At the r2SCAN level, SrMg2Cd (space group Cmcm) shows a formation energy from the elements of -0.19 eV per atom.